Computed values

| compound | symmetry | case | theory | remark | substitution energy [eV] |
|---|---|---|---|---|---|
| orthorhombic SbAsS₃ | Pnma | Br_S center (2-fold site), site fraction 1/24 | HSE06+D3(BJ) | doubtful | 0.47 |
| monoclinic Ga₄Al₄AsSb₇ | Cm | Ge_Al center (site 4 of 4), site fraction 1/12 | DFT (r2SCAN) | doubtful | 1.42 |
| orthorhombic ZnGeN2 | Pna21 | Au substituting for Zn, 1 in 8 | DFT (r2SCAN) | - | 4.43 |
| tetragonal Li₂CrF₆ | P4₂/mnm | Zn_Li center, site fraction 1/8 | r2SCAN+rVV10 | - | 0.42 |
| chalcopyrite CuInSe2 | I-42d | Cl substituting for Se, 1 in 16 | hybrid DFT (HSE06) | doubtful: it includes the strain energy of another functional's geometry | 1.05 |
| tetragonal La₃ScZn₄ | P4/mmm | Ti_Sc center, site fraction 1/4 | DFT (r2SCAN) | - | 0.60 |
| antifluorite magnesium germanide | Fm-3m | Sb_Mg center, site fraction 1/32 | DFT (PBEsol) | - | 1.77 |
| trigonal Ga₅AlP₃As₃ | P3m1 | Hg_Ga center (site 1 of 5), site fraction 1/15 | DFT (PBEsol) | - | 1.49 |
| tetragonal Pt₅GaBi | P4/mmm | Pb_Bi center, site fraction 1/4 | DFT (r2SCAN) | - | -0.18 |
| monoclinic Zr₂TiGa₂ | C2/m | Ta_Ti center, site fraction 1/7 | DFT (r2SCAN) | - | 0.52 |
| WRh3 | P63/mmc | As substituting for Rh, 1 in 18 | BLYP | doubtful: it includes the strain energy of another functional's geometry | 1.75 |
| orthorhombic Sr₄RuMnO₈ | Cmmm | S_O center (next to 1 Mn), site fraction 1/16 | hybrid DFT (HSE06) | not the ground state; doubtful: it includes the strain energy of another functional's geometry | 2.13 |